Simulation summary

With r2SCAN meta-GGA, we obtain for Ni₈Os₆Be₁₅ [Fm-3m] a volumetric mass density of 10.69 g cm⁻³, a decomposition energy (negative if stable) of 45 meV atom⁻¹, a cohesive energy Ec of 5.27 eV per atom and a density of states at the Fermi energy of 0.33 per eV per atom. Calculations on NaScSe2 [Fd-3m] with GGA-PBE yield a volumetric mass density of 4.05 g cm⁻³, a decomposition energy (negative if stable) of 16 meV atom⁻¹ and a cohesive energy Ec of 4.19 eV per atom. With r2SCAN+rVV10, we obtain for CsLiAu2Te2 [Cccm] a volumetric mass density of 7.00 g cm⁻³ and a cohesive energy Ec of 3.18 eV per atom. With optB86b-vdW, we obtain for LuBiPoSe₂ [R3m] a volumetric mass density of 8.40 g cm⁻³ and a decomposition energy (negative if stable) of 36 meV atom⁻¹. With r2SCAN+rVV10, we obtain for Y₃SbSe₆ [Pm] a volumetric mass density of 5.00 g cm⁻³, a decomposition energy (negative if stable) of 56 meV atom⁻¹ and a cohesive energy Ec of 4.86 eV per atom. Calculations on LiAuI3Br [Pc] (no spin) with r2SCAN+rVV10 yield a volumetric mass density of 5.83 g cm⁻³ and a cohesive energy Ec of 2.44 eV per atom. Calculations on Sr₃Cr₂O₈ [C2/c] with r2SCAN+U yield a volumetric mass density of 4.55 g cm⁻³ and a decomposition energy (negative if stable) of -17 meV atom⁻¹. Calculations on spinel zinc aluminum selenide with r2SCAN meta-GGA yield a volumetric mass density of 4.87 g cm⁻³, a decomposition energy (negative if stable) of 42 meV atom⁻¹ and a cohesive energy Ec of 3.63 eV per atom. In experiments on it, the density is 4.84 g/cm³ (spinel, metastable high-pressure phase, X-ray density).